Simulation summary

formula & space group & system & theory & remark & highest power factor normalised by the relaxation time at room temperature [×10¹⁰ W/(m K² s)] & highest power factor normalised by the relaxation time at 600 K [×10¹⁰ W/(m K² s)] & highest power factor normalised by the relaxation time at 900 K [×10¹⁰ W/(m K² s)] \\
\hline
rhombohedral Tl6TeO12 & R-3 & CB electrons & r2SCAN+SOC & The undoped crystal's own electrons and holes change the coefficient by 10 μV/K or more up to 10¹⁸ per cm³ at 300 K, up to 10¹⁹ at 600 K and up to 10¹⁹ at 900 K, and the second set's often at heavier doping and lower temperature too. Those values hang on the gap, and on giving electrons and holes the same relaxation time. r2SCAN usually makes a gap too narrow. HSE06 gives these bands a gap of 0.81 eV & 1.5 & 3.9 & 6.7 \\